First-principles data

C$_{10}$H$_{22}$Cl$_{4}$Se$_{2}$Sn in C2/c (at 2 GPa) was studied in DFT-LDA, where its calculated band gap equals 2.74 eV.
Li2CaPbCl6 in R3 (+1.5% uniaxial strain along [0001]) was studied in HSE06 hybrid DFT, where its calculated band gap equals 5.34 eV.